CdI2-type PtSe2, 2D form, N = 2 layers / PBE / ionisation energy: 4.80 eV
(1 0 0)-oriented C4CoSc3 surface in Immm, d_slab = 6.8 Å / LDA / work function Φ: 3.73 eV
cubic Cu5Lu, Cu_{Lu}⁰, in the lutetium-rich limit, using a cell of 24 atoms / PET-OMat-S (machine-learned potential) / defect formation energy: 2.42 eV
AuNiSn in I4/mmm / PET-OMat-S (machine-learned potential) / lowest ω_opt(Γ) (< 0 if imaginary): 55.90 1/cm
(1 1 0)-oriented FeNiPt2 surface in Pmmm, d_slab = 4.3 Å / PBEsol / density of states within about 0.2 eV of the Fermi energy: 1.212 states/eV per atom / spin polarization P close to the Fermi level: -40.88 % / maximum spin magnetic moment on a single atom: 3.142 μ_B
ordered Cs0.5K0.5HF2 in I422, K_{Cs}⁰, biaxial ε∥ = -1.5% on (001), 32 atoms/cell / PBE+D3 / theoretical widest band gap in the vicinity of the Fermi level: 6.645 eV / theoretical occupied-unoccupied gap: 6.645 eV
In2GaAsSb2 in P3m1 / PET-MAD-S 1.6 (machine-learned potential) / lowest ω_opt(Γ) (< 0 if imaginary): 36.28 1/cm
ordered Sn0.25Si0.25Ge0.5 in P1 / PBE / a-axis length: 4.165 angstrom / unit-cell parameter b: 7.237 angstrom / lattice constant c: 11.00 angstrom
ordered NiGe0.5Si0.5 in P2_1 / PET-OMat-S (machine-learned potential) / bulk modulus B0: 144 GPa
ordered ZnTe0.25Se0.75 in P-43m, V_{Te}⁰, supercell of 32 atoms / PBE+D4 / theoretical widest band gap in the vicinity of the Fermi level: 1.268 eV / theoretical occupied-unoccupied gap: 1.268 eV
NbSSe in P3m1, sheet, 2 layers / PBE+D3(BJ) / density of states within about 0.2 eV of the Fermi energy: 0.619 states/eV per atom
(1 1 0)-oriented Ba2CaO6Os surface in Fm-3m, d_slab = 6.0 Å / PBE / magnetic moment per atom: 0.20 Bohr magnetons per atom